* Au1 Li2 Sb1 (F-43m, cubic): r2SCAN+rVV10 calculated E_gap 0.0 eV
* Ag2 Ge1 Hg1 S1 Te3 (Cm, monoclinic), substitutional nickel impurity at the silver site: the study of a defect (r2SCAN+rVV10, along one configuration coordinate) FWHM of the defect emission band at 300 K 0.20 eV, defect electron-phonon coupling strength (Huang-Rhys S) 7.7
* Cu3 Ir1 Mg2 (01-12) (R-3m, rhombohedral): DFT (PBEsol) vacuum work function 4.1 eV
* Cu1 La1 Se2 (P21/c, monoclinic): r2SCAN+rVV10 ΔH_f -1.5 eV per atom